Calculated properties

When O_i in brannerite-type CdV2O6 (optimal growth conditions for forming the defect) is calculated with r2SCAN with HSE06 band edges, the E_f(q = +4, EF = E_VBM) is -0.84 eV and the E_f(q = +3, EF = E_VBM) is -0.70 eV.
We ran r2SCAN with HSE06 band edges on K_i in KPO3 (space group P2_1/c) (optimal growth conditions for forming the defect) (remark: further charges may be stable) and found that its E_f(q = +1, EF = E_VBM) is -2.69 eV.
When Ge_i in trirutile Li2GeF6 (optimal growth conditions for forming the defect) is calculated with r2SCAN with HSE06 band edges (remark: further charges may be stable), the E_f(q = +1, EF = E_VBM) is -0.50 eV.
We ran r2SCAN with HSE06 band edges on O on N's site in YSc5N6 (space group C2/m) (site 4i at 0.26 0 0.74, in the growth that favours it most) (remark: further charges may be stable; Its formation energy is below zero at every Fermi level, so either the crystal takes up this defect in bulk, or a competing phase that would limit it isn't listed) and found that its E_f(q = 0, EF = E_VBM) is -0.43 eV.
When K_i in K2UO4 (space group I4/mmm) (optimal growth conditions for forming the defect) is calculated with r2SCAN with HSE06 band edges, the E_f(q = 0, EF = E_VBM) is 0.51 eV.
We ran r2SCAN with HSE06 band edges on F_S in Y3ONS2 (space group C2/m) (Wyckoff position 4i (0.22, 0, 0.15), at the chemical potential limit that most favours the defect) (remark: further charges may be stable) and found that its E_f(q = +1, EF = E_VBM) is -1.53 eV and its E_f(q = 0, EF = E_VBM) is 1.63 eV.
When Bi_i in Bi6WO12 (space group R-3) (optimal growth conditions for forming the defect) is calculated with r2SCAN+rVV10 with HSE06 band edges, the E_f(q = +2, EF = E_VBM) is 0.44 eV.
We ran r2SCAN with HSE06 band edges on Mn on Mo's site in Y6MoO12 (space group R-3) (in the growth that favours it most) and found that its E_f(q = -2, EF = E_VBM) is 5.31 eV.
We ran r2SCAN+rVV10 with HSE06 band edges on Cl_S in bismuthinite (Bi2S3) (4c position, (x, y, z) = (0.21, 0.25, 0.31), growth chemical potentials minimizing the defect's E_form) (remark: further charges may be stable) and found that its E_f(q = -1, EF = E_VBM) is 2.44 eV.
We ran r2SCAN with HSE06 band edges on Hf on Ti's site in CaHfTi2O7 (space group P-1) (site 2i at 0.08 0.48 0.25, in the growth that favours it most) (remark: further charges may be stable) and found that its E_f(q = 0, EF = E_VBM) is 0.43 eV.
When O_F in RhSF (space group P3m1) (optimal growth conditions for forming the defect) is calculated with r2SCAN+rVV10 with HSE06 band edges, the E_f(q = +1, EF = E_VBM) is 2.34 eV.
We ran r2SCAN with HSE06 band edges on S_P in YZnPO (space group R-3m) (optimal growth conditions for forming the defect) (remark: further charges may be stable) and found that its E_f(q = +1, EF = E_VBM) is 0.15 eV.
When Ce on Hf's site in HfO2 (space group Pca21) (in the growth that favours it most) is calculated with r2SCAN with HSE06 band edges (remark: further charges may be stable), the E_f(q = 0, EF = E_VBM) is 0.75 eV and the E_f(q = -1, EF = E_VBM) is 4.54 eV.
When interstitial Cu in Li2O (space group Fm-3m) (in the growth that favours it most) is calculated with r2SCAN with HSE06 band edges (remark: further charges may be stable), the E_f(q = +3, EF = E_VBM) is 0.13 eV, the E_f(q = +2, EF = E_VBM) is -0.27 eV and the E_f(q = +1, EF = E_VBM) is 0.91 eV.
We ran r2SCAN with HSE06 band edges on Zn_i in Zn3Mo2O9 (space group P2_1/m) (optimal growth conditions for forming the defect) (remark: further charges may be stable) and found that its E_f(q = +1, EF = E_VBM) is -0.07 eV.
When W_Nb in KLi4NbO5 (space group P-1) (optimal growth conditions for forming the defect) is calculated with r2SCAN with HSE06 band edges, the E_f(q = +1, EF = E_VBM) is -3.32 eV, the E_f(q = 0, EF = E_VBM) is 0.85 eV and the E_f(q = -1, EF = E_VBM) is 5.92 eV.